LuAlO3 in R3c, +0.8% biaxial strain in the (0001) plane by DFT-PBEsol -> conduction-band effective mass 0.37 m_0
B2 CoAl in Pm-3m, at 20 GPa by AM05 -> electronic DOS in a window of about ±0.2 eV centered on the Fermi energy 0.368 states/eV per atom, ⟨vF⟩ 3.501 10⁵ m/s
tetragonal AlSi2TaO8 in I-4m2 by DFT-PBEsol -> conduction-band effective mass 1.15 m_0
orthorhombic HZO in Pban by DFT-PBEsol -> ΔEf -3.55 eV atom⁻¹
Tl3Cu5O4 in C2 by DFT-PBEsol -> crystal density 7.933 g cm⁻³, mean distance to the closest neighbouring atom 1.997 Å, lattice parameter along the a axis 6.015 Å, b-axis length 8.004 Å, cell parameter along the c axis 8.761 Å, interaxial angle β in the conventional cell 99.10 degrees
rhombohedral Al2SeS in R3m by PBEsol+D3(BJ) -> average volume per atom 22.3 A^3/atom
K4Cl3Br in Pmmm, -2.4% biaxial strain in the (010) plane by HSE06@PBE -> calculated band gap 6.03 eV
Bi3SbTe6, 2D slab by DFT-PBEsol -> conduction-band effective mass 0.09 m_0